[r2SCAN+rVV10] hydroxylated monoclinic HfO2(-111), with 2.3 terminal OH and 2.3 bridging OH per nm², Hf atom (in C4H12HfN2; bonded to 2 N, and to 4 O of the surface) of the adsorbed product of the step O-H* + O-Hf(NMe2)3* → (O)2Hf(NMe2)2* + HNMe2 (earlier: Hf(NMe2)4 binds at O-H and loses NMe2 as HNMe2), coverage 0.76 per nm² (remark: the product may have lower forms): shortest Hf-N bond distance = 2.02 angstrom, longest Hf–N bond length = 2.24 angstrom, shortest adsorbate–surface Hf–O distance = 1.92 angstrom, largest Hf(adsorbate)–O(surface) bond distance = 2.57 angstrom, z − z(top heavy atom of the adsorbate-free surface) = 0.4 angstrom
[PBE0-D3(BJ)//ωB97X-D3(BJ)] SnH(NH2)2 → Sn(NH2)2 + H (gas phase) (remark: not checked against measurements): BDE(0 K) = 1.07 eV
[DFT-HSE06] Lu2Ni2In (#127), r2SCAN-relaxed structure: average Fermi velocity = 5.78 ×10⁵ m/s
[DFT-PBEsol] MgO (Fm-3m), C on Mg's site, charge -2, 2 unpaired electrons, C relaxed off the site, like an interstitial beside a vacancy: on-site IFC of C (softest axis) = 6.9 eV/Å², on-site force constant of C along the intermediate principal axis = 9.0 eV/Å², on-site spring constant k_max of carbon in the direction of greatest stiffness = 37.4 eV/Å²
[r2SCAN on HSE06 geometries] 4H-SiC (P63mc), B on Si's site next to B on Si's site, 4H polytype, charge -1, spin 1/2, on the hexagonal site of Si and the hexagonal site of Si, about C1 symmetry, nucleus: C with 1 B at 1.79 Å and 3 Si at 1.88 to 1.89 Å, 2.72 Å from the atom with the most spin (remark: in a test radical the isotropic part was over 25% off the all-electron value): carbon-13 contact hyperfine coupling = 48.1 MHz, b(¹³C) (where A∥ = a + 2b) = 8.24 MHz
[RPBE//r2SCAN+rVV10] (2×1) Si(100) with one hydrogen atom chemisorbed on each atom of the surface dimers, etch step (*Si)2(*SiH)Si(OCH3) + HF(g) → (*Si)2SiF(OCH3) + *SiH2 (HF breaking the Si-Si dimer bond), computational cell spanning 1.18 nm² in the surface plane (remark: r2SCAN+rVV10 missed its lab check on barriers): activation energy Ea with respect to the adsorbed reactant state = 1.62 eV, E(TS) − E(separated reactants) = 1.43 eV, reverse barrier = 2.34 eV
[rev-vdW-DF2//r2SCAN+rVV10] hydroxylated α-cristobalite SiO2(101) (4.9 OH/nm², single silanols), etch step (*O)3SiCl + H2O(g) → (*O)2SiCl(OH) + *OH (H2O breaking the Si-O back bond), computational cell spanning 1.63 nm² in the surface plane (remark: not checked against measurements): adsorption energy E_ads before reaction (negative = exothermic) = -0.61 eV, ΔE_rxn from isolated reactants to product = -0.04 eV, product energy relative to the separated reactants at the best site found = -0.13 eV
[transition-state theory on PBE0-D3(BJ)] the gas-phase reaction As(OiPr)3 → AsH(OiPr)2 + Me2CO (remark: not checked against measurements): log10 of the high-pressure-limit rate constant in s⁻¹ at 200 °C = -8.4, log10 of the high-pressure-limit rate constant in s⁻¹ at 300 °C = -4.6, log10 of the high-pressure-limit rate constant in s⁻¹ at 400 °C = -1.9
[ωB97X-D3(BJ)] the gas-phase reaction MoO2Br2 + SiH(NH2)3 → MoH(O)(OSi(NH2)3)Br2, second reactant: a molecular model of a hydride on nitride; surface modeled: silicon nitride (remark: the new group bends back onto the metal, which a surface may not allow): d(Si–H) of the broken bond in the product = 3.79 angstrom, Mayer bond order between the formerly bonded Si and H atoms in the product = 0.00, newly formed Mo–H bond distance in the product = 1.67 angstrom, Mayer bond order of the new Mo-H bond in the product = 0.91, newly formed Si–O bond distance in the product = 1.67 angstrom, Mayer bond order of the new Si-O bond in the product = 1.01
[DFT-PBEsol] zinc-blende GeSi (F-43m), interstitial P, ordered model, charge +1 (remark: from a small supercell, whose images affect the defect strongly; the force constants are rough): radial force constant kr between P and each of its 3 nearest Si neighbours = 4.3 eV/Å², radial force constant kr between P and each of its 3 nearest Ge neighbours = 3.9 eV/Å²
[PBEsol ΔSCF on r2SCAN+rVV10 geometries] (0001) face of ruthenium with 25% of its hcp hollows filled by oxygen in a 2×2 superstructure, Cl atom (in BCl2; bonded to B, and to Ru of the surface) of reacted BCl3 (split into BCl2 (on O and Ru) and Cl (on Ru)), coverage = 0.99/nm2 (remark: not checked against measurements; other products may be lower): Cl 2p3/2 binding energy shift relative to Cl bonded to B in gas-phase BCl3 (work function of the adsorbate-free surface added) = -2.05 eV
[B2GP-PLYP-D3(BJ)//ωB97X-D3(BJ)] gas-phase dissociation TiCp2Me → TiCpMe + Cp (remark: not checked against measurements): BDE(0 K) = 4.12 eV
[scalar-relativistic r2SCAN] N–Br pair (neutral atoms, isolated), lowest state identified, spin-unrestricted SCF: net number of unpaired electrons at 1.6 Å = 2
[PBE0-D3(BJ)//ωB97X-D3(BJ)] electron-impact cracking of IrCl2Br gas to IrClBr⁺ + Cl + 2e⁻ (remark: not checked against measurements; a ground state's spin is unsure): thermodynamic threshold energy at 0 K = 12.22 eV
[DFT-r2SCAN] non-crystalline In2O3, O atom (bonded to 4 In at 2.12 to 2.27 Å), undefected host, quenched structure no. 1 (remark: such values missed their lab check; a learned potential made the glass): ¹⁷O C_Q = 2.46 MHz, asymmetry parameter η of the electric field gradient tensor = 0.56
[rev-vdW-DF2] NbAl3 (niobium trialuminide) (#139), (213) facet, outer planes as cut: Al/Al/Al/Nb at depths of 0.0/0.4/0.7/1.1 Å, axes: 3.8 × 3.8 × 8.6 Å (remark: not checked against measurements): work function φ = 4.40 eV
[DD-r2SCAN] m-zirconium oxide, Cr_Zr, most stable configuration of each charge state (remark: the supercell may bias an open shell's anisotropy; not checked against measurements): ∂E^f/∂ε_biax, (001) plane, tensile ε > 0, q = -1, EF = VBM = 84 meV/%, first derivative of the defect formation energy with respect to tensile strain, [100] uniaxial stress, q = -1, Fermi level pinned at the top of the valence band = -31 meV/%
[DFT-r2SCAN] a-InGaZnO4 (cooling rate 270 K/ps), O atom (bonded to 1 In, 2 Ga and 1 Zn; to 1 In and 2 Ga without the defect; 3.62 Å from the defect) at interstitial H (charge +1; as a hydroxyl; nearest metals Zn at 2.6 Å, Ga at 2.7 Å, In at 2.7 Å, Zn at 2.7 Å and Zn at 2.8 Å) (remark: such values missed their lab check; a learned potential made the glass): ¹⁷O C_Q = -3.52 MHz, asymmetry parameter η of the electric field gradient tensor = 0.79
[rev-vdW-DF2] SiH2I2 adsorbed on W(110)-(2×1)-O with 0.5 ML O in threefold hollows, coverage 0.88 per nm², reacted: split into SiH2I (on W) and I (on W), 1 I-Si bond opened (remark: not checked against measurements; other products may be lower): adsorption energy of the reacted state relative to the gas-phase molecule (negative if exothermic) = -2.28 eV
[CCSD(T)//ωB97X-D3(BJ)] S⁻ formation from gas-phase CaS by electron attachment with loss of atomic Ca (remark: not checked against measurements): thermodynamic threshold energy at 0 K = 1.15 eV
[DFT-PBEsol] N at the Σ5 symmetric tilt grain boundary on the (310) plane with [001] tilt axis in fcc Rh, 0.91 nm² per solute atom (remark: only its sign in r2SCAN was checked against measurements): solute-induced change in the work of separation per solute atom in the Rice-Wang model, lowest-energy site on either fracture surface (negative = embrittling) = -1.20 eV
[DFT-r2SCAN] amorphous Ga-Zn oxide (Ga:Zn = 2:1), O atom (bonded to 3 Ga; 2.22 Å from the defect) at an O vacancy holding two H (charge +2; as one H on metal and a hydroxyl; the missing O was bonded to 3 Ga; nearest metals Ga at 1.6 Å, Ga at 2.0 Å, Ga at 2.3 Å, Zn at 3.1 Å and Ga at 3.2 Å) (remark: not checked against measurements; a learned potential made the glass; without the cell's charged background, about 0.2 eV higher per unit of positive charge; with the core hole its sign may differ): ΔEB(O 1s, initial state) with respect to the pristine-film O average = 0.88 eV, defect-induced initial-state shift in the O 1s binding energy of the same atom = 1.01 eV
[DFT-r2SCAN] F interstitial at the (112)[1-10] symmetric tilt GB in C11b MoSi2, 0.82 nm² per solute atom (remark: not checked against measurements): interstitial segregation energy from bulk MoSi2 at the lowest-energy segregation site (negative if exothermic) = -3.24 eV
[B2GP-PLYP-D3(BJ)//ωB97X-D3(BJ)] gaseous FCO, name: fluoroformyl radical (remark: not checked against measurements): ionisation energy (vertical) = 11.22 eV, EA (vertical) = 1.21 eV, adiabatic EA (large bond elongation in the anion) = 2.30 eV, vertical detachment energy of the anion (strongly elongated geometry) = 3.80 eV
[CCSD(T)//ωB97X-D3(BJ)] gas-phase dissociative electron attachment e⁻ + IrCp(C2H4) → Ir(C2H4)⁻ + Cp (remark: not checked against measurements; a ground state's spin is unsure): thermodynamic threshold energy at 0 K = 3.08 eV
[HSE06 (partly with r2SCAN force constants) + T-matrix and Boltzmann transport] BN (F-43m), Hf on B's site, charge +1, no free-carrier scattering (remark: the same calculation in r2SCAN missed its lab check on dopants that give free carriers; the defect's scattering is probably a little low; from a small supercell, whose images affect the defect strongly): concentration of defects at which the phonon thermal conductivity at 300 K falls by 10% = 2.3e+18 cm^-3, concentration of defects at which the phonon thermal conductivity at 300 K falls by 50% = 3.5e+19 cm^-3
[HSE06 on r2SCAN geometries] In-Ga-Zn oxide (amorphous, 5:1:6 metal atomic ratio), O atom (bonded to 4 In at 2.11 to 2.32 Å), undefected host, quenched structure no. 1 (remark: such values missed their lab check; a learned potential made the glass): ¹⁷O C_Q = -2.64 MHz
[r2SCAN+rVV10] AlCl3 adsorbed on bare Nb(110), coverage 0.81 per nm², intact (remark: this method missed its lab check; counts from the monomer, though the vapour can be largely dimers; at best metastable, as a reacted form is lower in r2SCAN+rVV10): E_slab+ads − E_slab − E_ads,free = -2.70 eV
[r2SCAN+rVV10] wurtzite-phase AlN (0001) layer between two grounded Hf (0001) contacts, 8 cation planes thick, hcp Hf strained to fit the film, single domain (remark: not checked against measurements; an interface reacted): P⊥(mid-film)/P⊥(bulk) = 101 %
[a collision-limit estimate on ωB97M-V//PBE0-D3(BJ)] gas-phase reaction Ga(allyl)Cl2 → GaCl2 + allyl (remark: not checked against measurements): log10(k∞,max/s⁻¹) at 200 °C = -8.4, log10(k∞,max/s⁻¹) at 300 °C = -3.7, log10(k∞,max/s⁻¹) at 400 °C = -0.4
[harmonic transition-state theory on RPBE//rev-vdW-DF2] loss of one H atom from adsorbed CH2CHO to the Cu(111) surface, leaving CH2CO* and H*: log10 of the forward rate coefficient in s⁻¹ at 200 °C = 6.5, log10 of the forward rate coefficient in s⁻¹ at 300 °C = 7.9, log10 of the forward rate coefficient in s⁻¹ at 400 °C = 8.8, log10 of the backward rate constant in site⁻¹ s⁻¹ at 300 °C and unit coverages = 8.4
[transition-state theory on optB88-vdW//r2SCAN+rVV10] a-TiO2 slab with 4.1 surface OH per nm², MoO2Br2 adsorbed, 1.46 nm² surface unit cell, gas-phase pressure of 10 Pa (remark: not checked against measurements; one patch of a glass that a learned potential made): log10(θ) at adsorption-desorption equilibrium for the intact molecule, 250 °C, reactions ignored = -3.9